First-principles data

crystal	case	method	remark	result
a-SiC:H with 42 at.% H (modeled as Si40C44H60)	reaction Si-C + HBr → Si-Br + H-C of one molecule with one Si-C bond, silicon–carbon bond of 1.92 Å taken as representative, attacked silicon with 4 C neighbours, leaving carbon bonded to 2 H and 2 Si at 103°, 109° and 120° to the bond, with the molecule nearby before it reacts	r2SCAN+rVV10	the glass is a bond-switching model	Bader charge of the attacked Si 2.63 e; Bader charge of the leaving C -1.36 e; Bader charge of the molecule's Br -0.16 e; Bader charge of the transferred H 0.11 e
silicon-rich amorphous SiN:H containing 13 at.% hydrogen (modeled as Si52N56H16)	reaction Si-Si + NH3 → Si-NH2 + H-Si of one molecule with one Si-Si bond, at one 2.43 Å bond picked for a low transition state, with the attacked Si bonded to 3 N and 1 Si, and the leaving Si to 1 H, 2 N and 1 Si at angles of 106°, 110° and 117° to the bond, at the transition state	r2SCAN+rVV10	the glass is a bond-switching model; other bonds change too; the highest of 2 saddles; leaves out any barrier to the bond's final parting; a higher saddle may lie on the way	Bader charge of the attacked Si 1.93 e; Bader charge of the leaving Si 2.92 e; Bader charge of the molecule's N -1.48 e; Bader charge of the transferred H 0.32 e
amorphous Si2N2O	reaction Si-O + H2S → Si-SH + H-O of one molecule with one Si-O bond, at one 1.63 Å bond picked for a low transition state, with the attacked Si bonded to 3 O and 1 N, and the leaving O to 2 Si at an angle of 122° to the bond, in the product	r2SCAN+rVV10	a learned potential made the glass; the attacked bond doesn't fully break	Bader charge of the attacked Si 3.09 e; Bader charge of the leaving O -1.52 e; Bader charge of the molecule's S -0.64 e; Bader charge of the transferred H 0.67 e
amorphous SiO_x (x = 1.75) in a supercell of composition Si40O70	reaction Si-Si + HCl → Si-Cl + H-Si of one molecule with one Si-Si bond, at one 2.3 Å bond picked for a low product, with the attacked Si bonded to 3 O and 1 Si, and the leaving Si to 3 O and 1 Si at angles of 110°, 110° and 111° to the bond, before the molecule comes	r2SCAN+rVV10	the glass is a bond-switching model	Bader charge of the attacked Si 2.63 e; Bader charge of the leaving Si 2.29 e
amorphous carbon-doped silicon oxide (SiCOH) with a methyl/Si molar ratio of one third (represented by Si30C10O55H30)	reaction Si-O + HBr → Si-Br + H-O of one molecule with one Si-O bond, product state for one 1.62 Å Si–O bond chosen for a low-energy transition state, attacked Si bonded to 4 O, leaving O bonded to 2 Si with a bond angle of 122°	r2SCAN+rVV10	the glass is a bond-switching model; the attacked bond doesn't fully break	Bader charge of the attacked Si 3.13 e; Bader charge of the leaving O -1.48 e; Bader charge of the molecule's Br -0.67 e; Bader charge of the transferred H 0.65 e
amorphous SiBCN with 8% H (modelled as Si28B24N54C8H10)	reaction Si-N + CH3OH → Si-OCH3 + H-N of one molecule with one Si-N bond, at one 1.84 Å bond picked for a low transition state and for a low product, with the attacked Si bonded to 4 N, and the leaving N to 3 Si at angles of 108° and 129° to the bond, at the transition state	r2SCAN+rVV10	the glass is a bond-switching model	Bader charge of the attacked Si 3.04 e; Bader charge of the leaving N -2.18 e; Bader charge of the molecule's O -1.35 e; Bader charge of the transferred H 0.67 e
a-Si:H (10% H, H12Si108 cell)	reaction Si-H + NH3 → Si-NH2 + H2 of one molecule with one Si-H bond, at one 1.5 Å bond picked for a low transition state, with the attacked Si bonded to H at 1.50, Si at 2.32, Si at 2.36 and Si at 2.37 Å, and the leaving H to 1 Si, with the molecule beside it, before it reacts	r2SCAN+rVV10	a learned potential made the glass	Bader charge of the attacked Si 0.72 e; Bader charge of the leaving H -0.64 e; Bader charge of the molecule's N -1.20 e; Bader charge of the transferred H 0.39 e
amorphous silicon oxycarbide with 9% C and no H (modelled as Si42C10O64)	reaction Si-O + HBr → Si-Br + H-O of one molecule with one Si-O bond, at one 1.65 Å bond picked for a low transition state, with the attacked Si bonded to 3 O and 1 C, and the leaving O to 2 Si at an angle of 92° to the bond, before the molecule comes	r2SCAN+rVV10	the glass is a bond-switching model	Bader charge of the attacked Si 3.14 e; Bader charge of the leaving O -1.60 e
a-SiO2 (1 OH per 6 Si, Si36O75H6 supercell)	reaction Si-OH + HBr → Si-Br + H2O of one molecule with one Si-OH bond, at one 1.61 Å bond picked as typical, with the attacked Si bonded to 4 O, and the leaving O to 1 H and 1 Si at an angle of 120° to the bond, before the molecule comes	r2SCAN+rVV10	the glass is a bond-switching model	Bader charge of the attacked Si 3.26 e; Bader charge of the leaving O -1.46 e
fluorosilicate glass (SiOF) with 7% F (modelled as Si36F8O68)	reaction Si-O + H2S → Si-SH + H-O of one molecule with one Si-O bond, at one 1.62 Å bond picked for a low transition state, with the attacked Si bonded to 1 F and 3 O, and the leaving O to 2 Si at an angle of 122° to the bond, in the product	r2SCAN+rVV10	the glass is a bond-switching model	Bader charge of the attacked Si 3.13 e; Bader charge of the leaving O -1.47 e; Bader charge of the molecule's S -0.62 e; Bader charge of the transferred H 0.67 e
MgSiO3 (amorphous)	reaction Si-O + H2 → Si-H + H-O of one molecule with one Si-O bond, empty site before the molecule arrives, a chosen 1.63 Å Si–O bond whose attacked Si is bonded to 4 O and whose leaving O is bonded to 1 Si and 2 Mg at 117° and 125° to it	r2SCAN+rVV10	a learned potential made the glass	Bader charge of the attacked Si 3.22 e; Bader charge of the leaving O -1.64 e
borosilicate glass with an atomic ratio B:Si = 4:15 (modeled as Si30B8O72)	reaction Si-O + NH3 → Si-NH2 + H-O of one molecule with one Si-O bond, TS structure for a 1.61 Å scissile bond chosen as representative, where the attacked silicon has 4 O ligands and the leaving oxygen binds 2 Si at 148° to the bond	r2SCAN+rVV10	the glass is a bond-switching model	Bader charge of the attacked Si 3.23 e; Bader charge of the leaving O -1.53 e; Bader charge of the molecule's N -1.53 e; Bader charge of the transferred H 0.57 e